Calculated properties

Formula; Space group; System; Theory; Result
Ti4CoSe8; C2/m; -; PBEsol; heat of formation -1.07 eV per atom
Ni5Ir; P4/mmm; -; r2SCAN; "mass per unit volume 11.83 g/cm3; average nearest-neighbor distance 2.477 angstrom; lattice constant a 2.562 angstrom; lattice parameter c 10.38 angstrom; average nearest-neighbor distance at the 12-coordinate Ni site 2.513 angstrom"
SrCuPb; P63/mmc; on the lattice of SrCuGe; MS0; density of states within about 0.2 eV of the Fermi energy 0.555 states/eV per atom
Cs2PdCdBr6; I4/mmm; -; LAK; "harmonic mean of the directional hole effective masses 2.205 m_e; median of the optical transition energies 3.975 eV"